Simulation summary

DFT (r2SCAN) predicts that Sc4Zn3Ge in R-3m has a minimum Sc–Zn interatomic distance of 2.77 Å and a minimum Sc–Ge interatomic distance of 2.86 Å.
r2SCAN+rVV10 predicts that rhombohedral CdAt2 in R-3m, #166 has a minimum Cd–At interatomic distance of 3.08 Å.
r2SCAN+rVV10 gives rhombohedral La2SiCl2 in R-3m, #166 a minimum La–Cl interatomic distance of 2.96 Å and a minimum La–Si interatomic distance of 3.05 Å.
DFT (r2SCAN) gives tetragonal Pd7InSn2 in I4/mmm, #139 a minimum Pd–Sn interatomic distance of 2.66 Å, a minimum Pd–In interatomic distance of 2.82 Å and a d_NN(Pd–Pd) of 2.82 Å.
DFT (r2SCAN) gives tetragonal Ti5Mn in P4/mmm, #123 a minimum Ti–Mn interatomic distance of 2.55 Å and a d_NN(Ti–Ti) of 2.83 Å.
r2SCAN+rVV10 predicts that rhombohedral La8As3P3N in R-3m, #166 has a minimum La–N interatomic distance of 2.75 Å, a minimum La–P interatomic distance of 2.98 Å and a minimum La–As interatomic distance of 3.03 Å.
r2SCAN+U gives rhombohedral Co2FeSnO6 in R3, #146 a minimum Co–O interatomic distance of 1.94 Å, a minimum Fe–O interatomic distance of 1.98 Å and a minimum Sn–O interatomic distance of 2.02 Å.
DFT (r2SCAN) predicts that Ca2MgAu3Ge4 in P-4m2 has a minimum Au–Ge interatomic distance of 2.49 Å, a minimum Mg–Ge interatomic distance of 2.68 Å and a minimum Ca–Ge interatomic distance of 3.23 Å.
r2SCAN+rVV10 predicts that monoclinic BaPtAuBiSb in P21/m, #11 has a minimum Pt–Sb interatomic distance of 2.69 Å, a minimum Pt–Bi interatomic distance of 2.78 Å, a minimum Au–Bi interatomic distance of 2.89 Å and a minimum Ba–Au interatomic distance of 3.41 Å.
DFT (r2SCAN) predicts that monoclinic LaMg3Zn2 in C2/m, #12 has a d_NN(Zn–Zn) of 2.39 Å, a minimum Mg–Zn interatomic distance of 2.72 Å and a minimum La–Zn interatomic distance of 3.26 Å.
r2SCAN+rVV10 gives triclinic BaAg5S4 in P-1, #2 a minimum Ag–S interatomic distance of 2.37 Å and a minimum Ba–S interatomic distance of 3.06 Å.
r2SCAN+rVV10 gives monoclinic La6As3PSe2 in C2/m, #12 a minimum La–As interatomic distance of 3.01 Å, a minimum La–P interatomic distance of 3.01 Å and a minimum La–Se interatomic distance of 3.09 Å.
DFT (r2SCAN) predicts that La2Pd4AgAl3 in P-4m2 has a minimum Pd–Al interatomic distance of 2.49 Å, a minimum Pd–Ag interatomic distance of 2.68 Å and a minimum La–Pd interatomic distance of 3.27 Å.
DFT (r2SCAN) predicts that trigonal ZnSbAsO6 in P-31c, #163 has a minimum As–O interatomic distance of 1.84 Å, a minimum Sb–O interatomic distance of 1.98 Å and a minimum Zn–O interatomic distance of 2.16 Å.
DFT (r2SCAN) predicts that LaRhAs in P-6m2 has a minimum Rh–As interatomic distance of 2.47 Å and a minimum La–Rh interatomic distance of 3.24 Å.
r2SCAN+rVV10 gives orthorhombic RbSnCl3 in Pnma, #62 a minimum Sn–Cl interatomic distance of 2.50 Å and a minimum Rb–Cl interatomic distance of 3.26 Å.
DFT (r2SCAN) gives rhombohedral Sr2AuAl6Si4 in R-3m, #166 a minimum Al–Si interatomic distance of 2.52 Å, a minimum Au–Al interatomic distance of 2.58 Å and a minimum Sr–Si interatomic distance of 3.18 Å.
DFT (r2SCAN) predicts that hexagonal La3PdAl3Ge2 in P-62m, #189 has a minimum Pd–Al interatomic distance of 2.75 Å, a minimum Al–Ge interatomic distance of 2.94 Å and a minimum La–Pd interatomic distance of 3.02 Å.
r2SCAN+U predicts that monoclinic Tl3UF7 in Cm, #8 has a minimum U–F interatomic distance of 2.20 Å and a minimum Tl–F interatomic distance of 2.53 Å.
r2SCAN+rVV10 gives orthorhombic BaTiSe3 in Cmc21, #36 a minimum Ti–Se interatomic distance of 2.43 Å and a minimum Ba–Se interatomic distance of 3.50 Å.
DFT (r2SCAN) predicts that orthorhombic Ba3Ca2Ag3 in Cmcm, #63 has a d_NN(Ag–Ag) of 2.99 Å, a minimum Ca–Ag interatomic distance of 3.18 Å and a minimum Ba–Ag interatomic distance of 3.49 Å.
DFT (r2SCAN) predicts that AmS2 in P21/c has a d_NN(S–S) of 2.11 Å and a minimum Am–S interatomic distance of 2.82 Å.
DFT (r2SCAN) predicts that tetragonal Zr5PtGa2 in I4/mcm, #140 has a d_NN(Ga–Ga) of 2.57 Å, a minimum Zr–Ga interatomic distance of 2.78 Å and a minimum Zr–Pt interatomic distance of 2.92 Å.
r2SCAN+rVV10 predicts that monoclinic BaCeAlS4 in P21/m, #11 has a minimum Al–S interatomic distance of 2.22 Å, a minimum Ce–S interatomic distance of 2.87 Å and a minimum Ba–S interatomic distance of 3.09 Å.